Crystal	Space group	Method	Computed band gap [eV]	experimental value
Ta5W5Mo2	C2/m, #12	r2SCAN	0.00	-
Ba2Mg(BO3)2	R-3m, #166	HSE06	6.61	-
arsenopyrite-type RuSbTe	-	r2SCAN+rVV10	0.95	band gap 0.5 eV (thermal gap, from data above 500 K, resistivity vs temperature)
In5As3S3	Cm, #8	r2SCAN	1.09	-